- AlAgB₄C₄ (P2/m): DFT-PBE formation energy 0.05 eV/atom
- cubic perovskite KPbBr3 (Pm-3m): DFT (LDA) hole mass (harmonic mean over directions) 0.131 m_e